Formula, System, Functional, Remark, BE(Ru 3d5/2) relative to the Fermi edge with single-line experimental calibration [eV], Ru 3d5/2 CLS relative to the substrate component [eV], Initial-state part of BE(Ru 3d5/2) − BE(substrate Ru 3d5/2) [eV], Final-state component of the Ru 3d5/2 CLS (referenced to the substrate line) [eV]
bare Ru(0001), "surface Ru atom (bonded to 9 Ru, and to Ru of the adsorbate; level with the adsorbate-free surface's top heavy atom; one of 3 alike) beside intact adsorbed (benzene)(1,3-cyclohexadiene)ruthenium, coverage 0.99 per nm²", r2SCAN ΔSCF on r2SCAN+rVV10 geometries, "its lab check passed, but had no case like this; partly dissociated, with a bond stretched by over 18%", 279.75, -0.24, -0.18, -0.06